DFT results

Calculations on a P atom (bonded to 3 Cl, and to Ti of the surface) of intact adsorbed PCl3 on clean C54 TiSi₂(001) surface (adsorption density 0.64 nm⁻²) with r2SCAN ΔSCF on r2SCAN+rVV10 geometries (remark: not checked against measurements; the thin slab distorts; the surface is metastable, as it has a lower form; at best metastable, as a reacted form is lower) yield an EB(P 2p3/2) + Φ(adsorbate-free surface) − EB(P 2p3/2 of P bonded to 3 Cl in gas-phase PCl₃) of -4.15 eV, a P 2p3/2 binding-energy shift excluding final-state relaxation, with the pre-adsorption surface work function added (reference: P bonded to 3 Cl in gas-phase PCl₃) of -0.46 eV and a final-state (FS) term of the P 2p3/2 CLS (ref. P bound to 3 Cl in PCl₃ gas, adsorbate-free surface WF added) of -3.69 eV.
With HSE06 ΔSCF on r2SCAN+rVV10 geometries, we obtain for a P atom (in Cl2P; bonded to 2 Cl, and to Ge of the surface) of reacted PCl3 (split into Cl2P (on Ge) and Cl (on Ge)) on Ge(100)-p(2×2) (clean, buckled dimers) (adsorption density 0.78 nm⁻²) (remark: not checked against measurements; other products may be lower; less sure, as electrons probably drifted into a level that the hole pulls down) a P 2p3/2 binding energy shift relative to P bonded to 3 Cl in gas-phase PCl₃ of -3.81 eV.
With HSE06 ΔSCF on r2SCAN+rVV10 geometries, we obtain for a P atom (bonded to 3 O and C) of intact adsorbed BuPO3H2 on amorphous Al₂O₃ bearing 7.2 OH groups per square nanometer (adsorption density 0.45 nm⁻²) (remark: not checked against measurements; one small patch, and a learned potential made the glass; the surface is metastable, as it has a lower form) a core-level P 2p3/2 binding-energy shift (relative to P bonded to 3 O and C in gaseous BuPO3H2) of -0.06 eV.